Computed values

Q: What does HSE06 give for Ga substituting for In in In4AlAs5 in I-4 (1 in 16)?
A: The energy of substitution is -0.11 eV.

Task: estimate the PET-OMat-S (machine-learned potential) result for Ba2RhNi in #160.
Answer: volume per atom 35.1 A^3/atom

Q: What does HSE06 give for a (101) film of TaRu5Si4 (about 9 Å thick (on the ordered crystal's own axes), with Ir for the outermost Ru)?
A: The D(E) averaged from about 0.2 eV below to about 0.2 eV above E_F is 0.225 states/eV per atom.

Task: estimate the r2SCAN result for the (100) surface of RhPtNi2 in I-4m2 (7.3 Å film).
Answer: mean NN distance 2.514 Å, distance between the top and bottom atomic planes of the slab 5.503 Å and shortest interatomic contact 2.441 Å

Task: estimate the optB88-vdW result for a 2D slab of Sn2PtS6 in #12 (layer number N = 1).
Answer: calculated minimum direct band gap 1.944 eV

Task: estimate the PBEsol result for CaIn2Ir4Sn4 in #121 (remark: without LO-TO splitting).
Answer: ω_max(Γ) 241 1/cm

Task: estimate the r2SCAN result for the (101) surface of MnGe2 in I4/mcm (13.2 Å film).
Answer: D(E) averaged from about 0.2 eV below to about 0.2 eV above E_F 0.424 states/eV per atom, spin polarization near E_F -17.74 % and largest local magnetic moment (spin contribution) 3.505 μB

Q: What does PBEsol give for the fluorite-type PtSn2 (311) surface (3.9-Å-thick slab)?
A: The D(E) averaged from about 0.2 eV below to about 0.2 eV above E_F is 0.660 states/eV per atom.

Q: What does SevenNet-l3i5 (machine-learned potential) give for Cr replacing Al (Cr_Al) in A15 V3Al (on 1 of 8 sublattice sites)?
A: The energy of substitution is -0.02 eV.

Q: What does HSE06 give for the Ba3CaMg2 (110) surface in #123 (9.0-Å-thick slab)?
A: The calculated band gap is 0.00 eV.

Task: estimate the MACE-MPA-0 (machine-learned potential) result for a neutral Tl interstitial (Tl_i) in Li2ThTl2S4 in #12 (36 atoms per supercell, pure elements as reference).
Answer: defect formation enthalpy ΔH_f 0.76 eV

Q: What does r2SCAN give for the (100) surface of Cu2SiSeTe2 in Cmc21 (12.2 Å film)?
A: The E_surf is 0.21 J/m^2.

Q: What does LDA give for LaGa2Si2 in #164?
A: The D(E) averaged from about 0.2 eV below to about 0.2 eV above E_F is 0.381 states/eV per atom.

Task: estimate the mBEEF result for In2CuGa in #123.
Answer: D(E) averaged from about 0.4 eV below to about 0.4 eV above E_F 0.391 states/eV per atom

Q: What does PBEsol+D3(BJ) give for a neutral P antisite on the N site (P_N) (site 2 of 2) in In6N2PAs3 in #1 (periodic cell with 24 atoms)?
A: The calculated energy of the lowest unoccupied state relative to the highest occupied state is 0.000 eV.

Task: estimate the HSE06 result for a 2D slab of W3MoS4Te4 in #8 (layer number N = 1).
Answer: calculated minimum direct band gap 1.783 eV